Simulation summary

Within PET-MAD-S 1.6+D3(BJ) (machine-learned potential), a two-dimensional structure of Be2 I1 P1 (R3m) (3-layer stack) is found to have a cleavage energy of 0.3 J m-2.
A neutral strontium vacancy (14-fold site) in Mg2 Sr3 Zr3 (P-4m2) (32 atoms per supercell, pure elements as reference) was studied in PET-MAD-S 1.6 (machine-learned potential), where its formation energy equals 0.4 eV.
Within HSE06@PBE, B1 lithium chloride is found to have a calculated bandgap energy of 7.6 eV. Measurements on LiCl (Fm-3m) find a band gap of 9.4 eV (NaCl structure).
Within PBEsol, a (001) thin film of nickel monosulfide (thickness ~14 Å, Se replacing the outermost S atoms) is found to have an average distance from each atom to its closest neighbor of 2.247 Å, a thickness between the outermost atoms of 13.07 Å and a shortest interatomic distance between a substituted site and the remainder of the film of 2.307 Å.
Within PBE, silver replacing bismuth in maldonite (Au2Bi) (1/8 substitution) is found to have an a of 8.040 Å, an average bond length at the dopant site (16 nearest neighbors) of 3.326 Å and a ΔV/V (per-atom volumes) of -1.540 %.
The (001) surface of Ti (Fm-3m) (6.1 Å film) was studied in revPBE, where its surface energy equals 1.5 J m-2. In the lab, Ti (phase not stated) shows a mean surface energy of 1.69 J/m² (at melting point).
The neutral vacancy in carbon (Fmmm) (periodic cell with 24 atoms) was studied in rev-vdW-DF2, where its mean radial displacement of the defect's first coordination shell (positive outward) equals 0.018 Å and its maximum host-atom displacement equals 0.058 Å.
Within LDA, cubic CsHgCl3 (Pm-3m) (remark: doubtful) is found to have a polycrystalline longitudinal elastic wave velocity vl of 3.469 km/s, a polycrystalline transverse sound velocity of 1.712 km/s and a θD^el of 187.5 K.